Simulation summary

Compound, System, Functional, Remark, Result
amorphous phase of InGaZnO4 (270 K/ps quench), "O atom (bonded to 1 In, 1 Ga and 1 Zn; 3.43 Å from the defect) at an O vacancy holding one H (charge -1; as H on metal; the missing O was bonded to 1 In, 1 Ga and 2 Zn; nearest metals Ga at 1.9 Å, Zn at 2.1 Å, In at 2.3 Å, Ga at 2.4 Å and Zn at 2.5 Å)", r2SCAN, "such values missed their lab check; a learned potential made the glass; metals trap two of the electrons, and in HSE06 such forms are almost never as stable as charge +1", quadrupole coupling C_Q of ¹⁷O 5.22 MHz; field-gradient asymmetry η 0.41
a-In-Ga-Zn-O (In:Ga:Zn = 1:1:2) containing an H_i defect, -, HISS, a learned potential made the glass; not checked against measurements, "standard deviation over sites of the transition level (+1/-1, counting only the hydride at -1) 0.22 eV"